First-principles data

Within DD-r²SCANH, monoclinic ordered Ba₀.₂₅Sr₀.₅Ca₀.₂₅Se (space group P2/m) is found to have a theoretical smallest direct gap of 3.653 eV. Within r2SCAN meta-GGA, tetragonal ordered Ge₀.₂Si₀.₈ (space group I-4m2) is found to have a theoretical smallest direct gap of 0.698 eV. Within WC, B3 ZnO (+3.38% shear strain between [001] and [110]) is found to have a theoretical smallest direct gap of 0.560 eV. In the lab, unstrained ZnO (zinc blende, F-43m) shows a band gap of 3.27 eV. Within r2SCAN meta-GGA, cubic AlSb (space group F-43m) (-0.75% biaxial strain in the (110) plane) is found to have a theoretical smallest direct gap of 2.071 eV. Measurements on unstrained AlSb (zincblende, F-43m) find a smallest direct gap of 2.22 eV.